First-principles data

Sc₂MnIr₂NiAl₂ (P4̄m2) by DFT (r2SCAN) (remark: doubtful) -> elastic stiffness c13 137.6 GPa, elastic stiffness c33 184.6 GPa, elastic stiffness c44 101.3 GPa, largest atomic spin magnetic moment 3.777 μB, Poisson's ratio (Hill) 0.323, longitudinal wave speed cL in a polycrystal 5.095 km/s
InN (indium(III) nitride) (F4̄3m), [110], [001] shear strain component = +4.5% by r2SCAN+D3(BJ) -> strain-induced change in total energy 8.182 meV/atom, shearing stress (τ) 3.793 GPa
Mg₂MnIBr₅ (Cm), without spin polarization by vdW-DF2 (remark: doubtful: it includes the strain energy of another functional's geometry) -> energy referenced to the solution from a ferromagnetic initial guess 2758 meV per Mn atom
CrPt₉Cu₂ (P4/mmm) by MS1 -> magnetic moment per atom 0.2 Bohr magnetons per atom
Hf3Zr3FeBi2 (P-62m) by DFT (r2SCAN) -> electronic density of states near the Fermi level (within about 0.2 eV) 0.885 states/eV per atom
MgHg₂SeTe₂ (Immm) by hybrid DFT (HSE06) -> electronic density of states near the Fermi level (within about 0.2 eV) 0.274 states/eV per atom
Ag₂Al₂S₃Te (C2), +0.8% axial strain in the [001] direction by GW (G0W0@HSE06) -> theoretical lowest direct bandgap 3.048 eV
Mg₆Si₂NF (Fm3̄m) by PBEsol+U -> volume 15 Å³ per atom
Pt₃TeSSe₄ (P3m1) by HSE06+D3(BJ) -> theoretical VBM–CBM gap 0.0 eV
BaHgGe (P6₃/mmc) by SCAN (remark: doubtful) -> electronic density of states near the Fermi level (within about 0.2 eV) 0.137 states/eV per atom
Ti₂Ru₄Ni₂B (I4/mmm) by DFT (LDA) -> electronic density of states near the Fermi level (within about 0.2 eV) 0.564 states/eV per atom
La₂TaNbO₈ (C2) by DFT-PBEsol (remark: doubtful) -> reciprocal of the direction-averaged inverse hole effective mass 2.099 m₀
Li2HfF6 (P-31m), at 9 GPa by hybrid DFT (HSE06) -> theoretical VBM–CBM gap 10.0 eV
C₂H₆Hg (P2₁/c) by r2SCAN+D3(BJ) -> volume 10 Å³ per atom
PtNi₂Ga (I4̄m2) by DFT (r2SCAN) -> formation energy per atom -0.4 eV/atom
Ti₂Ni₃ (Cmcm), +1% axial strain in the [100] direction by SG4 -> electronic density of states near the Fermi level (within about 0.2 eV) 0.750 states/eV per atom, strain-induced change in total energy 0.735 meV/atom, tension-positive uniaxial stress 2.145 GPa
NiO (nickel monoxide) (Fm3̄m), FM state by DFT-PBEsol -> magnetic moment per atom 0.6 Bohr magnetons per atom
NbTi6Mo (P4/mmm) by SevenNet-l3i5 (machine-learned potential) -> elastic stiffness c44 6.99 GPa, Poisson's ratio (Hill) 0.456, longitudinal wave speed cL in a polycrystal 5.117 km/s, vt (polycrystal) 1.459 km/s, Debye temperature derived from elastic moduli 193.4 K
Ba₂Ag₂ZnO₂Se₂ (I4/mmm) by hybrid DFT (HSE06) -> formation energy per atom -1.5 eV/atom
In₂GaP₂As (Cm) by hybrid DFT (HSE06) -> effective mass of electrons 0.08 m₀
SnCd3STe3 (P3m1) by DFT-PBEsol -> volume 33 Å³ per atom
HfNbSe2Te2 (C2/m), -0.5% biaxial strain in the (100) plane by SOGGA11 -> theoretical VBM–CBM gap 0.0 eV
Fe₃Al (triiron aluminide) (Fm3̄m), -3.6% axial strain in the [111] direction by HISS -> theoretical VBM–CBM gap 0.0 eV; vs measured: unstrained Fe3Al (Fm-3m): band gap 0 eV (metallic, no gap)
MnRu₄Pb₃ (I4/mmm), under biaxial strain of -0.8% in the (001) plane by HISS -> theoretical VBM–CBM gap 0.0 eV